Simulation summary

- baddeleyite (zirconia), substitutional Mg on the Zr site complexed with substitutional C on the O site, charge -1, spin 1/2, on the O site with 3 Zr at a mean 2.09 Å, about C1 symmetry, nucleus: Zr with 6 O at 2.05 to 2.29 Å and 1 C at 2.61 Å, 2.61 Å from the atom with the most spin: DD-PBE0 on HSE06 geometries (remark: this charge is never the stable one; the isotropic part is numerically unsure by about 3 MHz; the isotropic part lacks core polarization) ⁹¹Zr isotropic hyperfine coupling constant -62.9 MHz